Computed values

a (001)-oriented Sr2CdP2 surface in #36 was studied in DFT-r2SCAN (remark: may be polar), where its surface energy γ equals 0.8 J/m2.

Within DFT-r2SCAN, the (10-12) surface of InHf3N2 in P63/mmc is found to have a surface energy γ of 1.7 J/m2.

a (11-23)-oriented TbCu3S3 surface in #148 was studied in DFT-r2SCAN, where its surface energy γ equals 0.5 J/m2.

a (10-11)-oriented Er2Fe3Al surface in #166 was studied in DFT-r2SCAN, where its surface energy γ equals 1.7 J/m2.

a (210)-oriented Nb3C surface in #59 was studied in DFT-r2SCAN, where its surface energy γ equals 2.7 J/m2.

The (20-1) surface of Ag2HgSnTe2S2 in C2 was studied in DFT-r2SCAN, where its surface energy γ equals 0.3 J/m2.

a (21-30)-oriented Mg5CdS6 surface in #157 was studied in DFT-r2SCAN, where its surface energy γ equals 0.6 J/m2.

a (101)-oriented Cd4OF6 surface in #137 was studied in DFT-r2SCAN, where its surface energy γ equals 0.7 J/m2.